Calculated properties

SevenNet-0 (machine-learned potential) run on trigonal Na5LiF6 [P-3m1] finished: K_0 = 50 GPa
r2SCAN run on elemental rhodium (Rh) finished: K_0 = 283 GPa [expt.: bulk modulus = 270.4 GPa (298 K, isothermal)]